Sr2NiPt5Ga8 in Cm, middle pair / PET-MAD-S 1.6 (machine-learned potential) / pair interaction energy (negative = attractive): -0.355 eV
Mg7PbGe4 in C2/m, two solute atoms near each other / LAK (remark: doubtful: it includes the strain energy of another functional's geometry) / pair interaction energy (negative = attractive): -0.036 eV
Ba3AlSb2SO8 in Cm, middle pair / PBEsol (remark: doubtful: the cells may differ in a second way, such as a distortion that only some of them made, so their differences needn't come from the stated change) / pair interaction energy (negative = attractive): -1.214 eV
Mg7ReP4N12 in P1, widely separated impurity pair / TM (remark: doubtful: it includes the strain energy of another functional's geometry) / pair interaction energy (negative = attractive): 0.244 eV
Sr9LaPd4In2 in C2/m, widely separated impurity pair / r2SCAN (remark: doubtful) / pair interaction energy (negative = attractive): 0.071 eV
In6Ga12As3Bi2Sb13 in P31m, middle pair / PET-MAD-S 1.6 (machine-learned potential) / pair interaction energy (negative = attractive): -0.039 eV
Y2Nb16C9 in C2/m, two solute atoms near each other / HSE06 (remark: doubtful: it includes the strain energy of another functional's geometry) / pair interaction energy (negative = attractive): -0.217 eV
Ga8RhSe7 in P-3m1, widely separated impurity pair / rVV10 (remark: doubtful) / pair interaction energy (negative = attractive): -0.916 eV
NaGa5S9 in P1, two solute atoms near each other / MS0 (remark: doubtful: it includes the strain energy of another functional's geometry) / pair interaction energy (negative = attractive): 0.637 eV
Ta4CdRh11 in P4/mmm, middle pair / WC (remark: doubtful: it includes the strain energy of another functional's geometry) / pair interaction energy (negative = attractive): 0.000 eV
Se18S8I in P1, two solute atoms near each other / LDA (remark: doubtful: it includes the strain energy of another functional's geometry) / pair interaction energy (negative = attractive): -0.800 eV
Sc9Ni3PtAu5 in Cm, two solute atoms near each other / HSEsol (remark: doubtful: it includes the strain energy of another functional's geometry) / pair interaction energy (negative = attractive): 0.005 eV
Mg7AuC12 in P1, middle pair / r2SCAN / pair interaction energy (negative = attractive): -0.619 eV
Mg4Sc4Sn4PN11 in P1, middle pair / r2SCAN+D3(BJ) (remark: doubtful: the reference from which the result counts may be unsound) / pair interaction energy (negative = attractive): -0.174 eV
Ga14Se7Bi2Te12 in P1, middle pair / WC (remark: doubtful: it includes the strain energy of another functional's geometry) / pair interaction energy (negative = attractive): -0.006 eV
Ta8VN9 in R3m, far pair / SG4 (remark: doubtful: it includes the strain energy of another functional's geometry) / pair interaction energy (negative = attractive): -0.030 eV
Nb2Mo16C9 in C2/m, close pair / HSE06 (remark: doubtful: it includes the strain energy of another functional's geometry) / pair interaction energy (negative = attractive): 0.083 eV
Mn3Al9Ga in Cm, two solute atoms near each other / r2SCAN+rVV10 (remark: doubtful: it includes the strain energy of another functional's geometry) / pair interaction energy (negative = attractive): -0.049 eV
In3Zn2Ga10P15 in P1, two solute atoms near each other / LDA (remark: doubtful: it includes the strain energy of another functional's geometry) / pair interaction energy (negative = attractive): 0.074 eV
Y6Pd3In22Sn2 in P1, two solute atoms near each other / r2SCAN+SOC (remark: doubtful: it includes the strain energy of another functional's geometry) / pair interaction energy (negative = attractive): 0.122 eV
Y3Ag3Al7Ge in P1, widely separated impurity pair / HSE06 (remark: doubtful: it includes the strain energy of another functional's geometry) / pair interaction energy (negative = attractive): 0.035 eV
Mg8C8GeN15 in C2/m, widely separated impurity pair / TM (remark: doubtful: it includes the strain energy of another functional's geometry) / pair interaction energy (negative = attractive): -0.071 eV
Al25Te2P27 in Cm, two solute atoms near each other / PBEsol (remark: doubtful) / pair interaction energy (negative = attractive): -0.639 eV
Ca3Ta3WN7Cl in R3m, widely separated impurity pair / HISS (remark: doubtful: it includes the strain energy of another functional's geometry) / pair interaction energy (negative = attractive): -0.307 eV